CHGNet 0.3.0+D3(BJ) (machine-learned potential) run on rhombohedral SrBi₂O₄ (R3̄m, no. 166) finished: lowest optical phonon frequency at Γ (imaginary shown as negative) = 39.67 cm^-1
PET-OMAD-S (machine-learned potential) run on HfPd2Si2 (I4/mmm) (remark: without LO-TO splitting) finished: maximum zone-center phonon frequency (no LO-TO splitting) = 567 cm^-1
GGA-PBEsol run on hexagonal Nb₂ZnC (P6₃/mmc, no. 194), (101̄0) plane strained biaxially by +2% finished: electronic density of states near the Fermi level (within about 0.2 eV) = 0.369 states/eV per atom, E_strained − E_unstrained = 10.76 meV per atom, avg. in-plane stress (+ = tension) = 5.756 GPa
GGA-PBEsol run on Ag3Sb (Pmmn) (remark: without LO-TO splitting) finished: maximum zone-center phonon frequency (no LO-TO splitting) = 147 cm^-1
GGA-PBEsol run on tetragonal InB₃N₄ (P4̄m2, no. 115) finished: G_H = 189.2 GPa, isotropic Young's modulus in the Voigt–Reuss–Hill (VRH) scheme = 466.8 GPa, C11 = 624.0 GPa, C12 = 65.29 GPa, C13 = 163.9 GPa
GGA-PBEsol run on PtCuSb2 (P-3m1) finished: ΔH_f = -0.3 eV atom⁻¹
AM05 run on rhombohedral RuAuBi₂O₆ (R3, no. 146) finished: volume = 14 Å^3/atom
r²SCAN run on Ba3SrNb2O9 (P-3m1), +1.2% biaxial strain in the (0001) plane finished: relative change in the (0001) interplanar spacing = -1.472 %
r²SCAN run on monoclinic FrTlIBr (P2/m, no. 10) finished: D_calc = 5.421 g cm⁻³, average nearest-neighbor distance = 3.568 Å, cell length a = 8.931 Å, b = 5.137 Å, c-axis length = 8.972 Å, lattice angle β of the conventional cell = 109.3 deg
PET-MAD-S 1.6 (machine-learned potential) run on monoclinic K₂MgGeSe₂S₂ (C2, no. 5) finished: bulk modulus = 26 GPa
HSE06 run on triclinic BaPd₂Sn₂ (P1̄, no. 2) (remark: doubtful) finished: volume = 25 Å^3/atom
r²SCAN run on anatase titanium(IV) oxide, (100) plane strained biaxially by -2% finished: calculated energy band gap = 2.5 eV; vs measured: unstrained TiO2 (anatase, I41/amd): band gap 3.2 eV
r²SCAN run on Co2HfSi2 (I4/mmm), +1.5% biaxial strain in the (100) plane finished: electronic density of states near the Fermi level (within about 0.2 eV) = 0.423 states/eV per atom, direction-averaged Drude plasma frequency = 4.475 eV, mean ρ_0 × λ over crystal directions = 12.94 10⁻¹⁶ Ω m², E_strained − E_unstrained = 6.724 meV per atom, avg. in-plane stress (+ = tension) = 5.414 GPa
LDA run on tetragonal MgAl₂Se₄ (I4̄2m, no. 121) finished: C33 = 51.46 GPa, C44 = 21.98 GPa, Hill-averaged Poisson ratio = 0.302
PET-MAD-S 1.6 (machine-learned potential) run on rhombohedral Ta₂W₃Mo₂ (R3̄m, no. 166) (remark: without LO-TO splitting) finished: maximum zone-center phonon frequency (no LO-TO splitting) = 217 cm^-1
r²SCAN run on tetragonal CdZnSi₂Sb₄ (I4̄, no. 82) finished: ΔH_f = 0.0 eV atom⁻¹
OFR2 run on cubic CaAlLaGa (F4̄3m, no. 216) finished: electronic density of states near the Fermi level (within about 0.2 eV) = 0.706 states/eV per atom, average v_F = 4.686 10⁵ m/s
HSE06 run on MgTiGa2 (P4/mmm), -0.8% uniaxial strain along [001] finished: volume = 16 Å^3/atom
GGA-PBEsol run on orthorhombic Au₂ZnSiS₄ (Pmn2₁, no. 31), (001) plane strained biaxially by -1.2% finished: E_strained − E_unstrained = 1.074 meV per atom, avg. in-plane stress (+ = tension) = -0.654 GPa
MACE-MPA-0 (machine-learned potential) run on orthorhombic Ag₂ZnIn (Cmmm, no. 65) finished: G_H = 11.56 GPa, isotropic Young's modulus in the Voigt–Reuss–Hill (VRH) scheme = 32.69 GPa, Hill-averaged Poisson ratio = 0.414, longitudinal acoustic velocity (polycrystalline average) = 2.993 km/s, transverse acoustic velocity v_T in polycrystalline form = 1.147 km/s, elastic Debye temperature θ_D = 145.9 K
GGA-PBEsol run on cubic CuAl (Pm3̄m, no. 221), (001) plane strained biaxially by +1.6% finished: lowest optical phonon frequency at Γ (imaginary shown as negative) = 251.1 cm^-1
r²SCAN+D3(BJ) run on monoclinic Mg₂Si₂PSb₃ (C2, no. 5) (remark: doubtful) finished: total (electronic + ionic) dielectric constant = 12
r²SCAN run on Nb2Mo2CN3 (Pm) finished: ΔH_f = -0.8 eV atom⁻¹
r²SCAN+D4 run on monoclinic CuAgB₂S₂Se₂ (C2, no. 5) finished: ε_∞ (isotropic average) = 8.086, direction-averaged n(0) = 2.844
r²SCAN run on monoclinic SrCuBiTe₃ (P2₁/m, no. 11) finished: lowest optical phonon frequency at Γ (imaginary shown as negative) = 31.53 cm^-1
HSE06 run on trigonal YHgO₆I (P312, no. 149) finished: calculated min. direct gap = 3.318 eV
GGA-PBEsol run on trigonal MgZn₂Se₂Te (P3m1, no. 156) finished: calculated min. direct gap = 0.367 eV
r²SCAN run on orthorhombic Hg₃SSeTe (Imm2, no. 44) finished: volume = 30 Å^3/atom
r²SCAN+D3(BJ) run on bismuthinite (bismuth sulphide) (Pnma, no. 62), strained +2.4% in shear between [010] and [100] finished: E_strained − E_unstrained = 0.310 meV per atom, shearing stress = 0.165 GPa
GGA-PBEsol run on MgHgTe2 (Pmn21) finished: volume = 34 Å^3/atom
rev-vdW-DF2 run on monoclinic Sn₄SeTe₇ (Cm, no. 8) finished: ΔH_f = -0.1 eV atom⁻¹
HSE06 run on monoclinic NaCrTiS₄ (Cm, no. 8), under 2.5 GPa (remark: without LO-TO splitting) finished: maximum zone-center phonon frequency (no LO-TO splitting) = 414 cm^-1